DFT results

WZr3Si2Ge2 in Pm by rSCAN -> near-Fermi-level density of states (DOS, window half-width ≈ 0.2 eV) 0.481 states/eV per atom
PdIn2Sn2 in I4mm by GGA-PBEsol -> formation energy -0.19 eV/atom
ScPO4 (scandium orthophosphate) in I-4, (001) biaxial strain, ε = +1.6% by GGA-PBE -> lowest optical phonon frequency at Γ (imaginary shown as negative) 39.93 cm-1
Cd2NF in P-3m1 by PET-MAD-S 1.6 (machine-learned potential) -> formation energy -0.55 eV/atom
CuBiNH in R3m by rev-vdW-DF2 -> computed direct gap Eg,dir 0.438 eV
Li2HfWO6 in R3, -4.5% uniaxial strain along [0001], other dimensions held by GGA-PBE -> strain-induced change in total energy 18.62 meV per atom, uniaxial normal stress (compression negative) -11.90 GPa
ordered Sc0.8In0.2N in I4/m, (001) biaxial strain, ε = +1% by HSE -> computed bandgap 2.00 eV
NaAg2 in Fd-3m by GGA-PBE -> near-Fermi-level density of states (DOS, window half-width ≈ 0.2 eV) 0.286 states/eV per atom